Calculated properties

According to DD-PBE0 on HSE06 geometries, Zn replacing Sn adjacent to Ga replacing Sn (Zn<sub>Sn</sub>–Ga<sub>Sn</sub>) in cassiterite (SnO<sub>2</sub>) (charge -2, spin 1/2, about Cs symmetry, nucleus: Sn with 6 O at 2.06 to 2.07 Å, 4.82 Å from the atom with the most spin, mean of 2 alike) (remark: the isotropic part lacks core polarization) has an isotropic ¹¹⁹Sn hyperfine coupling constant A<sub>iso</sub> of 8.09 MHz and an A<sub>dip</sub>(¹¹⁹Sn) (A∥ = A<sub>iso</sub> + 2A_dip) of -0.70 MHz.